First-principles data

GGA-PBEsol predicts that PtCoGeSi (Pm, monoclinic) (+3% biaxial strain in the (100) plane) has a longest distance from Si to its first shell of neighbours of 2.809 Å and a strain normal to the (100) plane of -2.189 %. GGA-PBE gives ordered Ge0.25Si0.75O2 (P2/m, monoclinic) (+2% biaxial strain in the (001) plane) a longest distance from Si to its first shell of neighbours of 1.838 Å and a strain normal to the (001) plane of -1.767 %. GGA-PBE gives SnSi11 (Cm, monoclinic) (-1.5% uniaxial strain along [001]) a longest distance from Si to its first shell of neighbours of 2.559 Å and a mean transverse strain of 0.304 %. GGA-PBEsol gives IrCoNi2Si4 (Pm, monoclinic) (+1.5% biaxial strain in the (001) plane) a longest distance from Si to its first shell of neighbours of 2.723 Å and a strain normal to the (001) plane of -1.385 %. GGA-PBE gives Pt2Pd2GeSi3 (Pm, monoclinic) (-1% biaxial strain in the (001) plane) a longest distance from Si to its first shell of neighbours of 2.876 Å and a strain normal to the (001) plane of 1.155 %. GGA-PBE gives Na2AlInSi4O12 (C2) (+1.2% biaxial strain in the (001) plane) a longest distance from Si to its first shell of neighbours of 1.672 Å and a strain normal to the (001) plane of -0.569 %. r²SCAN predicts that Si2GeO6 (C222, orthorhombic) (-2% biaxial strain in the (010) plane) has a longest distance from Si to its first shell of neighbours of 1.609 Å and a strain normal to the (010) plane of 2.436 %. GGA-PBE gives ordered Ge1.5Si1.5N4 (C2, monoclinic) (+1% biaxial strain in the (010) plane) a longest distance from Si to its first shell of neighbours of 1.778 Å and a strain normal to the (010) plane of -1.030 %. GGA-PBEsol gives SiSn (Cm) (-1% uniaxial strain along [010]) a longest distance from Si to its first shell of neighbours of 2.600 Å and a mean transverse strain of 0.239 %. GGA-PBE predicts that TiGeSi (P2, monoclinic) (at 12 GPa) has a longest distance from Si to its first shell of neighbours of 3.206 Å and a change in volume of -7.763 %. r²SCAN gives PdPtNi2Si4 (Pm, monoclinic) (+4.5% uniaxial strain along [010]) a longest distance from Si to its first shell of neighbours of 2.770 Å and a mean transverse strain of -1.665 %. GGA-PBEsol predicts that SiCO4 (C222_1, orthorhombic) (-1.2% uniaxial strain along [001]) has a longest distance from Si to its first shell of neighbours of 1.638 Å and a mean transverse strain of 0.163 %. GGA-PBEsol predicts that NbWMoSi6 (Fmm2) (+1.6% biaxial strain in the (001) plane) has a longest distance from Si to its first shell of neighbours of 2.696 Å and a strain normal to the (001) plane of -0.541 %. GGA-PBE predicts that Cr2SiO4 (chromous orthosilicate) (Fddd, orthorhombic) (+1.5% uniaxial strain along [001]) has a longest distance from Si to its first shell of neighbours of 1.649 Å and a mean transverse strain of -0.741 %. r²SCAN predicts that ordered Mo0.75W0.25Si2 (Immm, orthorhombic) (+0.5% biaxial strain in the (010) plane) has a longest distance from Si to its first shell of neighbours of 2.642 Å and a strain normal to the (010) plane of -0.169 %. GGA-PBEsol gives HfTiIr2Si4 (Pm) (-1% biaxial strain in the (001) plane) a longest distance from Si to its first shell of neighbours of 2.783 Å and a strain normal to the (001) plane of 1.205 %. r²SCAN gives ordered Si1.5Ge0.5C (Cc, monoclinic) (+2.4% biaxial strain in the (001) plane) a longest distance from Si to its first shell of neighbours of 2.075 Å and a strain normal to the (001) plane of -0.521 %. GGA-PBE gives GeSi2 (Cm) (-0.75% uniaxial strain along [001]) a longest distance from Si to its first shell of neighbours of 2.433 Å and a mean transverse strain of 0.187 %. GGA-PBEsol predicts that HfTi3Si4 (Pmmm) (+1% uniaxial strain along [010]) has a longest distance from Si to its first shell of neighbours of 2.907 Å and a mean transverse strain of -0.302 %. r²SCAN predicts that HfSiO4 (P2) (-1.5% uniaxial strain along [010]) has a longest distance from Si to its first shell of neighbours of 1.628 Å and a mean transverse strain of 0.656 %. GGA-PBE predicts that CoNiGeSi (Pmc21) (-1.5% biaxial strain in the (100) plane) has a longest distance from Si to its first shell of neighbours of 2.751 Å and a strain normal to the (100) plane of 2.626 %. GGA-PBEsol gives LaYRu6Si4 (Pmmm) (-1% biaxial strain in the (010) plane) a longest distance from Si to its first shell of neighbours of 2.414 Å and a strain normal to the (010) plane of 0.951 %. GGA-PBEsol gives TiSi (titanium monosilicide) (Cmmm, orthorhombic) (-2.4% uniaxial strain along [001]) a longest distance from Si to its first shell of neighbours of 2.788 Å and a mean transverse strain of 0.975 %. GGA-PBEsol predicts that SiO2 (silicon(IV) oxide) (Fddd, orthorhombic) (+1% biaxial strain in the (001) plane) has a longest distance from Si to its first shell of neighbours of 1.628 Å and a strain normal to the (001) plane of -1.183 %. GGA-PBE predicts that LaPtInSi2 (Pmm2) (-1% uniaxial strain along [100]) has a longest distance from Si to its first shell of neighbours of 2.751 Å and a mean transverse strain of 0.362 %. r²SCAN gives Ti4PtNi3Si4 (Pm, monoclinic) (+2.4% biaxial strain in the (001) plane) a longest distance from Si to its first shell of neighbours of 2.728 Å and a strain normal to the (001) plane of -1.563 %. GGA-PBEsol predicts that Ni2Si (Pnma) (+3% biaxial strain in the (001) plane) has a longest distance from Si to its first shell of neighbours of 2.783 Å and a strain normal to the (001) plane of -2.521 %. GGA-PBEsol gives HfSi2O6 (C222, orthorhombic) a longest distance from Si to its first shell of neighbours of 1.625 Å. GGA-PBE gives W2MoSi6 (C222, orthorhombic) (-1% biaxial strain in the (001) plane) a longest distance from Si to its first shell of neighbours of 2.669 Å and a strain normal to the (001) plane of 0.675 %. GGA-PBE predicts that Ti2NbTaSi4 (Pmmm, orthorhombic) has a longest distance from Si to its first shell of neighbours of 2.986 Å. GGA-PBE gives SnGeSi (Cm, monoclinic) (-1.6% biaxial strain in the (001) plane) a longest distance from Si to its first shell of neighbours of 2.615 Å and a strain normal to the (001) plane of 0.990 %. GGA-PBE predicts that PtPd2NiSi4 (Pm, monoclinic) (+0.75% uniaxial strain along [010]) has a longest distance from Si to its first shell of neighbours of 2.908 Å and a mean transverse strain of -0.306 %.